First-principles data

HSE06 run on ordered Ba0.5Sr0.5SO4 in P-3m1, #164, tellurium atom occupying a sulfur lattice site, 1 out of 6 finished: cell parameter a = 5.530 angstrom, unit-cell edge length c = 8.031 angstrom, average distance from the dopant site to its 4 nearest neighbors = 1.802 angstrom, change in cell volume per atom = 3.652 %
r2SCAN run on Zr6FeAs2 in P31m, #157 finished: cell parameter a = 7.522 angstrom, unit-cell edge length c = 3.555 angstrom